DFT (PBEsol) predicts that orthorhombic lithium metagermanate in Imm2 has a computed band gap of 2.8 eV. Measurements on Li2GeO3 (phase not stated) find an optical gap of 6.0 eV (approximate value, photoluminescence).
EAM (force field) gives Ta6WMo in Fmmm a mean atomic volume of 17 A^3/atom.
PET-OMAD-S (machine-learned potential) predicts that monoclinic Zr2Ti2C3 in C2/m has a bulk modulus B of 166 GPa.
DFT (PBEsol) predicts that orthorhombic Ir2Co3PtAl2 in Pmmm has a DOS near EF (about ±0.2 eV) of 1.188 states/eV per atom, an electron spin polarization in an energy window around EF of -28.05 %, a G_VRH of 93.72 GPa, a Hill Young's modulus EH of 246.4 GPa, a largest local magnetic moment (spin contribution) of 1.537 Bohr magnetons and a ν_VRH of 0.315.
PET-OMat-S (machine-learned potential) gives Os4FeGa5 in P4/mmm (+1.6% biaxial strain in the (110) plane) an E_strained − E_unstrained of 6.857 meV per atom and a mean in-plane stress (negative in compression) of 4.709 GPa.
DFT (r2SCAN) predicts that rhombohedral ordered Y2Hf0.5Ti1.5O7 in R-3m has a computed min. direct gap of 3.466 eV.
HSEsol gives trigonal Au3InBi in P3m1 a DOS near EF (about ±0.2 eV) of 0.294 states/eV per atom.
rev-vdW-DF2 predicts that H3Se2 in P1 (at 3 GPa) has a computed band gap of 1.5 eV.
DFT (LDA) gives AuZn2Sn in P4/mmm a DOS near EF (about ±0.2 eV) of 0.376 states/eV per atom, a Fermi-surface average of vF of 11.53 10⁵ m/s, a c11 of 90.95 GPa, a c12 of 104.7 GPa, a c13 of 96.52 GPa and a c33 of 94.98 GPa.
SevenNet-l3i5 (machine-learned potential) gives Co2PtAl4 in Imm2 (remark: without LO-TO splitting) a top zone-centre optical mode of 399 cm-1.
DD-r2SCANH gives LiAs3O8 in C2/m (+3% biaxial strain in the (001) plane, other dimensions held) a computed band gap of 3.9 eV.
hybrid DFT (HSE06) predicts that cubic SiC2N4 in Pn-3m has a lattice parameter a of 6.636 Å, a theoretical density of 1.229 g/cm³, a mean NN distance of 1.267 Å, a shortest center-to-vertex distance in the C coordination polyhedron of 1.199 Å and a longest C–neighbour distance in the first coordination sphere of 1.199 Å.
MACE-MPA-0 (machine-learned potential) predicts that monoclinic ordered PtNiGe0.5Si1.5 in Pm has a mean atomic volume of 14 A^3/atom.
evGW0@r2SCAN gives C4H5NO3 in P212121 (at 3 GPa) a computed band gap of 7.5 eV.
DFT (r2SCAN) predicts that orthorhombic Y4S3O4 in Amm2 (pressure: 4.5 GPa) has a hole conductivity effective mass (directional harmonic mean) of 0.907 m0.
AM05 gives yuanjiangite (AuSn) (-1.5% [0001] uniaxial strain) a computed band gap of 0.0 eV. Experimentally, unstrained AuSn (B8_1, P63/mmc) has a band gap of 0 eV (a metal, no gap).